DFT results

compound  symmetry  theory  result
lithium scandium oxide  I41/amd, no. 141  rev-vdW-DF2  magnetic moment 0.00 μB/atom
Li2BaPd2  I4/mmm, no. 139  r²SCAN  calculated density 5.64 g/cm^3; signed distance to the hull of all other phases (positive above) 26 meV per atom; E_coh per atom 3.09 eV atom⁻¹; DOS at E_F 0.17 per eV per atom
AcPdGaSi2  I4mm, no. 107  r²SCAN  E_f -0.69 eV atom⁻¹
Li3OI  P63/mmc, no. 194  HSE06  calculated lowest direct bandgap 3.57 eV